Within MACE-MPA-0 (machine-learned potential), trigonal GeSn₂C₃ (P3m1) is found to have a formation energy from the elements of 0.66 eV/atom. Within PET-OMat-S (machine-learned potential), tetragonal zirconium titanium germanide (ZrTiGe) (I4/mmm) is found to have a formation energy from the elements of -0.74 eV/atom.